Computed values

We ran DFT (PBEsol) on the (010) surface of Bi3InS6 in P21/m (8.0 Å film) and found that its mean distance to the nearest neighbour is 2.518 Å, its distance between the film's outermost nuclei is 7.162 Å and its shortest distance between two atoms is 2.409 Å.